crystal  system  method  CBM effective mass [m_e]
monoclinic HfO2  uniaxial strain ε = +1.6% along [010]  r2SCAN  1.30